Simulation summary

Na3MoO4Br in P4/nmm, element: Na, temperature: 600, vacancies: 2; PET-MAD corrected by r2SCAN+U, by classical dynamics (remark: the mean slope of a curved Arrhenius plot); activation energy of Na's diffusion with 2% of its sites empty, in dynamics under a potential corrected by DFT 0.38 eV